Calculated properties

- gaseous Fe(acac)3, name: tris(acetylacetonato)iron: G0W0@ωB97X-D3(BJ)//ωB97X-D3(BJ) (remark: not checked against measurements) binding energy of occupied level 43 (counted from the highest, with levels of like energy grouped) 23.7 eV, binding energy of occupied level 44 (counted from the highest, with levels of like energy grouped) 24.4 eV, binding energy of occupied level 45 (counted from the highest, with levels of like energy grouped) 31.0 eV, binding energy of occupied level 46 (counted from the highest, with levels of like energy grouped) 31.4 eV